Computed values

formula, space group, case, theory, remark, electron affinity (EA) [eV], lab value
Al2Si2O7, C2/c, "(001) surface, 13.2 Å film", DFT (PBEsol), -, 2.11, -
(001) rocksalt lead telluride surface, #225, 16.4-Å-thick slab, HSE06 hybrid DFT, -, 3.65, PbTe (Fm-3m): electron affinity = 4.6 eV
(11-20) AlBNP surface, #156, 7.9-Å-thick slab, r2SCAN meta-GGA, -, 3.25, -
(001) AgAsO2 surface, #5, 6.3-Å-thick slab, AM05, -, 2.68, -
(100) silver thiophosphate surface, #31, 11.3-Å-thick slab, DFT (PBEsol), -, 3.85, -
(11-20) cadmium tin arsenide surface, #166, 4.0-Å-thick slab, DFT-LDA, -, 4.11, CdSnAs2 (I-42d): electron affinity = 4.9 eV
CrBr2Cl, -, sheet, DFT (PBE), -, 4.54, -
ordered GeS0.5Se0.5, #26, "nanosheet, 2-layer-thick film", vdW-DF, doubtful, 3.41, -